r²SCAN predicts that ordered W0.75Mo0.25C [Pmm2, No. 25] has an electron-phonon coupling strength λ of 0.165 and a mean free path le of conduction electrons at 300 K of 23.12 nm.

r²SCAN predicts that NbTiMo4 [Cmmm] has an electron-phonon coupling strength λ of 0.258 and a mean free path le of conduction electrons at 300 K of 13.79 nm.

GGA-PBEsol predicts that Ca2Pd2Si [Immm, No. 71] (at the lattice parameters of La2Pd2Si) has an electron-phonon coupling strength λ of 0.375 and a mean free path le of conduction electrons at 300 K of 7.552 nm.

GGA-PBEsol gives ScNi [Pm-3m] an electron-phonon coupling strength λ of 0.263 and a mean free path le of conduction electrons at 300 K of 8.850 nm.

GGA-PBEsol predicts that GaY3 [Pm-3m, No. 221] has an electron-phonon coupling strength λ of 0.862 and a mean free path le of conduction electrons at 300 K of 1.919 nm.

r²SCAN gives CuHfPdPt [Pmmm, No. 47] an electron-phonon coupling strength λ of 0.493 and a mean free path le of conduction electrons at 300 K of 4.019 nm.

r²SCAN gives Mo2TaW [C2/m, No. 12] an electron-phonon coupling strength λ of 0.202 and a mean free path le of conduction electrons at 300 K of 23.82 nm.

r²SCAN predicts that Ti2W3C5 [Amm2] (remark: doubtful) has an electron-phonon coupling strength λ of 1.231 and a mean free path le of conduction electrons at 300 K of 1.236 nm.

r²SCAN predicts that PtTiZr2 [Ama2, No. 40] has an electron-phonon coupling strength λ of 0.925 and a mean free path le of conduction electrons at 300 K of 1.520 nm.

r²SCAN gives LaYGaGe [Amm2] an electron-phonon coupling strength λ of 0.478 and a mean free path le of conduction electrons at 300 K of 3.026 nm.

r²SCAN gives ordered Hf0.75Ti0.25C [Pmmm, No. 47] an electron-phonon coupling strength λ of 0.222 and a mean free path le of conduction electrons at 300 K of 18.95 nm.

r²SCAN predicts that OTi4 [Pm-3m, No. 221] has an electron-phonon coupling strength λ of 0.386 and a mean free path le of conduction electrons at 300 K of 4.198 nm.